{"compound": "an isolated pair of neutral Be and Tl atoms", "system": "lowest electronic state found, relative to the separate atoms", "method": "scalar-relativistic ωB97M-V", "remark": "not checked against measurements; lacks spin-orbit coupling, which matters here", "interaction energy ΔE_int at 2.2 Å [eV]": -0.001, "interaction energy ΔE_int at 2.4 Å [eV]": -0.288}